We ran harmonic transition-state theory on RPBE//rev-vdW-DF2 on RuCl2(CO)3(ads) → RuCl(CO)3(ads) + Cl(ads) on the Ru(0001) surface (remark: it probably has a faster way to split; further bonds break past the saddle) and found that its decadic logarithm of the forward rate coefficient in s⁻¹ at 200 °C is 12.2, its decadic logarithm of the forward rate coefficient in s⁻¹ at 300 °C is 12.2, its decadic logarithm of the forward rate coefficient in s⁻¹ at 400 °C is 12.2, its log₁₀(k_−1/s⁻¹), reverse step, per site with θ = 1 for each reacting adsorbate, T = 300 °C is 8.0 and its log10 of the reaction probability per incident gas molecule at 300 °C is 0.0.